Cu2CdSiTe4 (space group C2) by B3PW91 → optical transition energy (median) 4.916 eV
YbI2 (space group Pnnm) by EV93 (remark: 4f levels left out) → optical transition energy (median) 7.283 eV
MgTe (space group F-43m) by HSE06+BSE → optical transition energy (median) 4.411 eV
rocksaline MgMoN2 by PBEsol → optical transition energy (median) 4.672 eV
GeH4 (space group I-43m) by mBJ → optical transition energy (median) 10.86 eV
CuAlS2 (space group Fdd2) by LDA → optical transition energy (median) 5.854 eV
CaNiF6 (space group R-3), (11-20) biaxial strain, ε = +3.6% by r2SCAN → optical transition energy (median) 5.209 eV, elastic strain energy 4.537 meV per atom, mean biaxial stress (tension positive) 1.986 GPa
Ga3AlSe3S (space group P3m1), pressure: 3 GPa by r2SCAN+D3(BJ) → optical transition energy (median) 5.540 eV
SrAl2O4 (space group P21), -1.5% biaxial strain in the (010) plane by r2SCAN → optical transition energy (median) 11.90 eV, elastic strain energy 3.396 meV per atom, mean biaxial stress (tension positive) -2.438 GPa
Xe (space group Im-3m) by r2SCAN+D4 → optical transition energy (median) 10.84 eV
cinnabar CdTe (space group P3121) by r2SCAN → optical transition energy (median) 3.682 eV
chalcopyrite AgGaS2 by r2SCAN → optical transition energy (median) 6.096 eV